Computed values

With r2SCAN, we obtain for HfRh3Ge2 (P63/mmc) a nearest neighbours (Rh–Ge) of 2.48 Å and a nearest neighbours (Hf–Rh) of 2.84 Å.